## tetragonal Fe3Co4Ge (space group P4/mmm, #123)
r2SCAN meta-GGA results
modulus of rigidity (G): 111 GPa
modulus of elasticity: 281 GPa

## tetragonal Co2BeB2 (space group P4/mbm, #127)
r2SCAN meta-GGA results
calculated density: 6.42 g/cm³
energy relative to competing phases: 12 meV atom⁻¹
E_coh: 5.40 eV/atom
electronic DOS g(EF): 0.30 per eV per atom

## TbPdSn (space group P-62m)
r2SCAN meta-GGA results
cell volume per atom: 21.7 A^3/atom

## HfGe2 (space group Cmcm)
r²SCAN+rVV10 results
calculated density: 10.18 g/cm³
energy relative to competing phases: -35 meV atom⁻¹
E_coh: 5.45 eV/atom
electronic DOS g(EF): 0.26 per eV per atom

## hexagonal Re2N (space group P6_3/mmc, #194)
DFT-LDA results
calculated bandgap energy: 0.00 eV

## AgBiW2O8 (space group C2/m)
r2SCAN meta-GGA results
calculated density: 8.39 g/cm³
energy relative to competing phases: -5 meV atom⁻¹
E_coh: 5.54 eV/atom

## monoclinic Na7Al2Sb5 (space group P2_1/m, #11)
HSE06 hybrid DFT results
calculated Eg^dir: 0.92 eV

## monoclinic Mg2As2O7·2H2O (space group P2_1/c, #14)
r2SCAN meta-GGA results
net magnetic moment μ: 0.00 Bohr magnetons per atom

## tetragonal SrMn4O8 (space group I4/m, #87)
r2SCAN meta-GGA results
largest atom-resolved magnetic moment: 2.91 μ_B
saturation magnetization: 0.00 T
unsigned degree of spin polarisation at EF: 0.00 %
energy gain of the FM state over the most stable alternative spin configuration: -12 meV per magnetic atom

## gamma-BaAlF5 (space group P2_1, #4)
r2SCAN meta-GGA results
E_form: -4.06 eV/atom

## tetragonal ordered Hg0.125Zn0.875SnAs2(100) surface (space group I-4, #82)
r2SCAN meta-GGA results
surface energy σ: 0.64 J m-2

## monoclinic Hf12Sn3TcO32 (space group C2, #5)
r2SCAN meta-GGA results
remark: the magnetic order is undecided
net magnetic moment μ: 0.06 Bohr magnetons per atom

## orthorhombic Pu3Co (space group Cmcm, #63)
r2SCAN meta-GGA results
modulus of rigidity (G): 22 GPa
modulus of elasticity: 57 GPa

## SrTiSi3O9 (space group P-6c2)
r2SCAN meta-GGA results
bulk modulus B0: 122 GPa

## Mn2Co3Si (space group P63/mmc)
r2SCAN meta-GGA results
weighted surface energy of the Wulff shape: 2.178 J m-2
Wulff shape flatness: 1.01
equilibrium crystal shape (ECS) elongation: 1
equilibrium morphology sphericity: 0.98
E_f of a 5 nm nanoparticle: -0.068 eV/atom

## NiAs-type FeSb (space group P6_3/mmc, #194)
r2SCAN meta-GGA results
modulus of rigidity (G): 50 GPa
modulus of elasticity: 122 GPa